## C2H2N6O4 in P2_1/c, external pressure of 6 GPa
EV93 results
computed smallest valence-to-conduction band gap at the same k-point: 2.981 eV